Calculated properties

At the transition-state theory on ωB97M-V//r2SCAN+rVV10 level, H2 adsorbed on methylated amorphous SiO2 (a model of SiOCH), with 2.8 Si-CH3 and 1.4 OH per nm², carrying the product of O-H* + Ru(dmpd)2 → O-Ru(dmpd)* + Hdmpd (1.45 nm² cell, gas at 10 Pa) (remark: not checked against measurements; one patch of a glass that a learned potential made; the precursor's own reaction is doubtful; the slab may have a lower form) shows a log10 of the equilibrium fractional coverage by the intact molecule, ignoring reactions (250 °C) of -5.5.